Calculations on BaCuSe2 (P4/nmm) with r2SCAN+SOC yield a volume of 26 Å³/atom.

Calculations on the orthorhombic Ti3Ni (001) surface (No. 63) (4.1 Å thin film) with hybrid DFT (HSE06) yield a density of states within about 0.2 eV of the Fermi level of 1.087 states/eV per atom.

With r2SCAN+SOC, we obtain for a neutral arsenic-on-aluminum antisite (4-fold site) in monoclinic ordered In1.5Al0.5NAs (No. 6) (supercell size: 32 atoms, reference: pure elements) (remark: doubtful: it includes the strain energy of another functional's geometry) a defect formation energy of 2.4 eV.

With DFT (r2SCAN), we obtain for a neutral interstitial hydrogen atom in trigonal Ba2Rh (No. 164) (supercell size: 27 atoms, chemical potential limit: Ba-rich) a defect formation energy of -0.9 eV.

With DFT (LDA), we obtain for Pb substituting for In in Hf6FeIn2 (P-62m) (1 in 6) (remark: doubtful: it includes the strain energy of another functional's geometry) a substitution energy of 0.0 eV.

Calculations on a neutral O vacancy (site 1 of 2) in Sr5AgO6 (C2/m) (36-atom cell) with GAM yield a density of states within about 0.4 eV of the Fermi level of 0.377 states/eV per atom.

Calculations on the tetragonal CaYPt2 (110) surface (No. 123) (7.3 Å thin film) with MS-PBEl yield a computed band gap of 0.0 eV.

Calculations on tetragonal ordered In0.2Al0.8P0.4As0.6 (No. 119) with evGW0@r2SCAN yield a computed widest gap near the Fermi level of 1.827 eV and a computed gap between filled and empty levels of 1.827 eV.

Calculations on tetragonal VPO5 (No. 129) with rVV10 yield a hole mass (harmonic mean over directions) of 1.925 m_e.

With DFT (r2SCAN), we obtain for AgIF6 (Fm-3m) a lattice constant a of 8.806 Å.

Calculations on a neutral vacancy on the cadmium sublattice (site 5 of 7) in rhombohedral Cd7STe6 (No. 160) (42-atom supercell) with DFT-PBEsol yield a computed widest gap near the Fermi level of 0.274 eV and a computed gap between filled and empty levels of 0.000 eV.

With hybrid DFT (HSE06), we obtain for the (110) surface of Pt2Ni3Al5 (P2/m) (5.4 Å film) (remark: doubtful: it includes the strain energy of another functional's geometry) a surface energy of 1.9 J/m2.